We ran r2SCAN meta-GGA on barium cerium(IV) phosphate [C2/m] and found that its formation energy from the elements is -3.03 eV per atom.